Relaxed structures from a DFT study of V on C's site at the coherent twin boundary on (111) in C (Fd-3m)

They can include metastable forms and reference structures, such as a clean host or a free molecule. Learned potentials proposed many of the starting structures, and made any amorphous part.

A guest at one site (C431V, charge +1), relaxed in r2SCAN:
432
Lattice="7.5515 -4.3599 0 0 8.7197 0 0 0 37.0507" pbc="T T T"
C 3.772 -2.177 1.526
C 6.285 -2.171 1.527
C 0.001 0 1.516
C 2.531 0.003 1.527
C 5.035 0 1.527
C 1.268 2.189 1.527
C 3.782 2.182 1.526
C 6.29 2.167 1.527
C 0.001 4.354 1.526
C 2.518 4.36 1.527
C 5.023 4.363 1.527
C 1.263 6.527 1.527
C 5.031 -2.904 2.039
C 1.26 -0.727 2.017
C 3.779 -0.727 2.043
C 6.292 -0.725 2.043
C 0.001 1.453 2.017
C 2.523 1.456 2.039
C 5.034 1.45 2.043
C 1.261 3.635 2.043
C 3.774 3.633 2.043
C 6.294 3.633 2.017
C 0.001 5.807 2.039
C 2.519 5.81 2.043
C 5.034 -2.906 3.579
C 1.261 -0.728 3.571
C 3.778 -0.727 3.582
C 6.294 -0.726 3.582
C 0.001 1.455 3.571
C 2.519 1.454 3.579
C 5.035 1.452 3.582
C 1.26 3.634 3.582
C 3.776 3.633 3.582
C 6.292 3.632 3.571
C 0.001 5.811 3.579
C 2.519 5.812 3.582
C 6.294 -3.634 4.085
C 2.519 -1.454 4.091
C 5.036 -1.454 4.094
C 1.259 0.726 4.085
C 3.777 0.726 4.094
C 6.294 0.727 4.094
C 0.001 2.907 4.091
C 2.518 2.906 4.094
C 5.035 2.906 4.091
C 1.26 5.086 4.094
C 3.777 5.086 4.094
C 0.001 7.267 4.085
C 6.294 -3.634 5.629
C 2.518 -1.453 5.632
C 5.035 -1.454 5.633
C 1.259 0.726 5.629
C 3.776 0.726 5.633
C 6.294 0.727 5.633
C 0.001 2.906 5.632
C 2.518 2.906 5.633
C 5.036 2.907 5.632
C 1.259 5.086 5.633
C 3.777 5.086 5.633
C 0.001 7.267 5.629
C 3.777 -2.18 6.146
C 6.294 -2.181 6.145
C 0.001 0 6.143
C 2.518 0 6.145
C 5.035 0 6.147
C 1.259 2.179 6.145
C 3.777 2.18 6.146
C 6.294 2.18 6.145
C 0.001 4.359 6.146
C 2.518 4.36 6.147
C 5.036 4.36 6.145
C 1.259 6.54 6.145
C 3.777 -2.18 7.685
C 6.294 -2.181 7.685
C 0.001 0 7.684
C 2.518 0 7.685
C 5.035 0 7.685
C 1.259 2.179 7.685
C 3.777 2.18 7.685
C 6.294 2.18 7.685
C 0.001 4.359 7.685
C 2.518 4.36 7.685
C 5.036 4.36 7.685
C 1.259 6.54 7.685
C 5.035 -2.907 8.201
C 1.259 -0.727 8.201
C 3.777 -0.727 8.202
C 6.294 -0.727 8.202
C 0.001 1.453 8.201
C 2.518 1.453 8.201
C 5.036 1.453 8.202
C 1.26 3.633 8.202
C 3.777 3.633 8.202
C 6.294 3.633 8.201
C 0.001 5.813 8.201
C 2.518 5.813 8.202
C 5.035 -2.907 9.766
C 1.259 -0.727 9.766
C 3.777 -0.727 9.766
C 6.294 -0.727 9.766
C 0.001 1.453 9.766
C 2.518 1.453 9.766
C 5.035 1.453 9.766
C 1.26 3.633 9.766
C 3.777 3.633 9.766
C 6.294 3.633 9.766
C 0.001 5.813 9.766
C 2.518 5.813 9.766
C 3.777 -2.18 10.283
C 6.294 -2.18 10.283
C 0.001 0 10.283
C 2.518 0 10.283
C 5.035 0 10.283
C 1.26 2.18 10.283
C 3.777 2.18 10.283
C 6.294 2.18 10.283
C 0.001 4.359 10.283
C 2.518 4.36 10.283
C 5.035 4.36 10.283
C 1.26 6.54 10.283
C 3.777 -2.18 11.822
C 6.294 -2.18 11.822
C 0.001 0 11.822
C 2.518 0 11.822
C 5.035 0 11.822
C 1.26 2.18 11.822
C 3.777 2.18 11.822
C 6.294 2.18 11.822
C 0.001 4.36 11.822
C 2.518 4.36 11.822
C 5.035 4.36 11.822
C 1.26 6.539 11.822
C 6.294 -3.634 12.336
C 2.518 -1.454 12.336
C 5.035 -1.454 12.336
C 1.26 0.726 12.336
C 3.777 0.726 12.336
C 6.294 0.726 12.336
C 0.001 2.906 12.336
C 2.518 2.906 12.336
C 5.035 2.906 12.336
C 1.26 5.086 12.336
C 3.777 5.086 12.336
C 0.001 7.266 12.336
C 6.294 -3.634 13.876
C 2.518 -1.454 13.876
C 5.035 -1.454 13.876
C 1.26 0.726 13.876
C 3.777 0.726 13.876
C 6.294 0.726 13.876
C 0.001 2.906 13.876
C 2.518 2.906 13.876
C 5.035 2.906 13.876
C 1.26 5.086 13.876
C 3.777 5.086 13.876
C 0.001 7.266 13.876
C 5.035 -2.907 14.389
C 1.26 -0.727 14.389
C 3.777 -0.727 14.389
C 6.294 -0.727 14.389
C 0.001 1.453 14.389
C 2.518 1.453 14.389
C 5.035 1.453 14.389
C 1.26 3.633 14.389
C 3.777 3.633 14.389
C 6.294 3.633 14.389
C 0.001 5.813 14.389
C 2.518 5.813 14.389
C 5.035 -2.907 15.93
C 1.26 -0.727 15.93
C 3.777 -0.727 15.93
C 6.294 -0.727 15.93
C 0.001 1.453 15.93
C 2.518 1.453 15.93
C 5.035 1.453 15.93
C 1.26 3.633 15.93
C 3.777 3.633 15.93
C 6.294 3.633 15.93
C 0.001 5.813 15.93
C 2.518 5.813 15.93
C 3.777 -2.18 16.443
C 6.294 -2.18 16.443
C 0.001 0 16.443
C 2.518 0 16.443
C 5.035 0 16.443
C 1.26 2.18 16.443
C 3.777 2.18 16.443
C 6.294 2.18 16.443
C 0.001 4.36 16.443
C 2.518 4.36 16.443
C 5.035 4.36 16.443
C 1.26 6.539 16.443
C 3.777 -2.18 17.984
C 6.294 -2.18 17.984
C 0.001 0 17.984
C 2.518 0 17.984
C 5.035 0 17.984
C 1.26 2.18 17.984
C 3.777 2.18 17.984
C 6.294 2.18 17.984
C 0.001 4.36 17.984
C 2.518 4.36 17.984
C 5.035 4.36 17.984
C 1.26 6.539 17.984
C 6.294 -3.634 18.497
C 2.518 -1.454 18.497
C 5.035 -1.454 18.497
C 1.26 0.726 18.497
C 3.777 0.726 18.497
C 6.294 0.726 18.497
C 0.001 2.906 18.497
C 2.518 2.906 18.497
C 5.035 2.906 18.497
C 1.26 5.086 18.497
C 3.777 5.086 18.497
C 0.001 7.266 18.497
C 6.294 -3.634 20.038
C 2.518 -1.454 20.038
C 5.035 -1.454 20.038
C 1.26 0.726 20.038
C 3.777 0.726 20.038
C 6.294 0.726 20.038
C 0.001 2.906 20.038
C 2.518 2.906 20.038
C 5.035 2.906 20.038
C 1.26 5.086 20.038
C 3.777 5.086 20.038
C 0.001 7.266 20.038
C 5.035 -2.907 20.551
C 1.26 -0.727 20.551
C 3.777 -0.727 20.551
C 6.294 -0.727 20.551
C 0.001 1.453 20.551
C 2.518 1.453 20.551
C 5.035 1.453 20.551
C 1.26 3.633 20.551
C 3.777 3.633 20.551
C 6.294 3.633 20.551
C 0.001 5.813 20.551
C 2.518 5.813 20.551
C 5.035 -2.907 22.092
C 1.26 -0.727 22.092
C 3.777 -0.727 22.092
C 6.294 -0.727 22.092
C 0.001 1.453 22.092
C 2.518 1.453 22.092
C 5.035 1.453 22.092
C 1.26 3.633 22.092
C 3.777 3.633 22.092
C 6.294 3.633 22.092
C 0.001 5.813 22.092
C 2.518 5.813 22.092
C 3.777 -2.18 22.605
C 6.294 -2.18 22.605
C 0.001 0 22.605
C 2.518 0 22.605
C 5.035 0 22.605
C 1.26 2.18 22.605
C 3.777 2.18 22.605
C 6.294 2.18 22.605
C 0.001 4.36 22.605
C 2.518 4.36 22.605
C 5.035 4.36 22.605
C 1.26 6.539 22.605
C 3.777 -2.18 24.145
C 6.294 -2.18 24.145
C 0.001 0 24.145
C 2.518 0 24.145
C 5.035 0 24.146
C 1.26 2.18 24.145
C 3.777 2.18 24.145
C 6.294 2.18 24.145
C 0.001 4.36 24.145
C 2.518 4.36 24.146
C 5.035 4.36 24.145
C 1.26 6.539 24.145
C 6.294 -3.634 24.659
C 2.518 -1.454 24.659
C 5.035 -1.454 24.659
C 1.26 0.726 24.659
C 3.777 0.726 24.659
C 6.294 0.726 24.659
C 0.001 2.906 24.659
C 2.518 2.906 24.659
C 5.035 2.906 24.659
C 1.26 5.086 24.659
C 3.777 5.086 24.659
C 0.001 7.266 24.659
C 6.294 -3.634 26.198
C 2.518 -1.454 26.198
C 5.035 -1.454 26.198
C 1.26 0.726 26.198
C 3.777 0.726 26.198
C 6.294 0.726 26.198
C 0.001 2.906 26.198
C 2.518 2.906 26.198
C 5.035 2.906 26.198
C 1.26 5.086 26.198
C 3.777 5.086 26.198
C 0.001 7.266 26.198
C 5.035 -2.907 26.715
C 1.259 -0.727 26.715
C 3.777 -0.727 26.715
C 6.294 -0.727 26.715
C 0.001 1.453 26.715
C 2.518 1.453 26.715
C 5.035 1.453 26.715
C 1.26 3.633 26.715
C 3.777 3.633 26.715
C 6.294 3.633 26.715
C 0.001 5.813 26.715
C 2.518 5.813 26.715
C 5.035 -2.907 28.28
C 1.259 -0.727 28.28
C 3.777 -0.727 28.28
C 6.294 -0.727 28.28
C 0.001 1.453 28.28
C 2.518 1.453 28.28
C 5.035 1.453 28.28
C 1.26 3.633 28.28
C 3.777 3.633 28.28
C 6.294 3.633 28.28
C 0.001 5.813 28.28
C 2.518 5.813 28.28
C 6.294 -3.634 28.797
C 2.518 -1.453 28.796
C 5.035 -1.454 28.797
C 1.259 0.726 28.797
C 3.777 0.726 28.797
C 6.294 0.726 28.797
C 0.001 2.906 28.796
C 2.518 2.906 28.797
C 5.036 2.907 28.796
C 1.26 5.086 28.797
C 3.777 5.086 28.797
C 0.001 7.266 28.797
C 6.294 -3.634 30.337
C 2.517 -1.453 30.335
C 5.035 -1.453 30.336
C 1.259 0.726 30.337
C 3.777 0.727 30.336
C 6.294 0.726 30.336
C 0.001 2.905 30.335
C 2.519 2.906 30.336
C 5.036 2.907 30.335
C 1.26 5.086 30.336
C 3.776 5.086 30.336
C 0.001 7.266 30.337
C 3.775 -2.179 30.848
C 6.294 -2.181 30.85
C 2.518 0 30.85
C 5.035 0 30.85
C 1.26 2.179 30.85
C 3.778 2.181 30.848
C 6.294 2.18 30.85
C 0.001 4.358 30.848
C 2.518 4.36 30.85
C 5.036 4.36 30.85
C 1.259 6.54 30.85
C 0.001 0 30.852
C 3.772 -2.178 32.387
C 6.292 -2.179 32.391
C 0.001 0 32.396
C 2.52 0.001 32.391
C 5.035 0 32.39
C 1.262 2.18 32.391
C 3.781 2.182 32.387
C 6.294 2.177 32.391
C 0.001 4.354 32.387
C 2.518 4.36 32.39
C 5.033 4.361 32.391
C 1.259 6.537 32.391
C 5.028 -2.902 32.899
C 1.26 -0.727 32.906
C 3.776 -0.725 32.904
C 6.293 -0.729 32.904
C 0.001 1.453 32.906
C 2.526 1.457 32.899
C 5.037 1.453 32.904
C 1.261 3.631 32.904
C 3.778 3.635 32.904
C 6.293 3.633 32.906
C 0.001 5.804 32.899
C 2.516 5.813 32.904
C 5.007 -2.89 34.435
C 3.777 -0.722 34.446
C 6.289 -0.729 34.446
C 2.547 1.47 34.435
C 5.04 1.45 34.446
C 1.264 3.63 34.446
C 3.777 3.638 34.446
C 0.001 5.78 34.435
C 2.514 5.81 34.446
C 1.277 -0.737 34.453
C 0.001 1.473 34.452
C 6.277 3.623 34.452
C 6.251 -3.609 34.949
C 1.302 0.751 34.949
C 0.001 7.217 34.949
C 2.524 -1.457 34.969
C 5.026 -1.443 34.964
C 3.791 0.729 34.964
C 6.289 0.712 34.964
C 0.001 2.913 34.969
C 2.528 2.917 34.964
C 5.029 2.903 34.969
C 1.264 5.072 34.964
C 3.762 5.089 34.964
C 6.036 -3.484 36.508
C 2.518 -1.454 36.51
C 5.006 -1.418 36.514
V 0.001 0 36.491
C 3.822 0.734 36.514
C 6.278 0.683 36.514
C 1.518 0.875 36.508
C 0.001 2.906 36.509
C 2.548 2.942 36.514
C 5.035 2.906 36.509
C 1.276 5.043 36.514
C 3.731 5.094 36.514
C 0.001 6.968 36.508
C 3.764 -2.173 37.031
C 6.248 -2.127 37.038
C 2.588 0.012 37.038
C 5.035 0 37.031
C 6.27 2.113 37.038
C 1.305 2.233 37.038
C 3.79 2.187 37.031
C 0.001 4.344 37.031
C 2.518 4.36 37.031
C 4.966 4.372 37.038
C 1.283 6.473 37.038
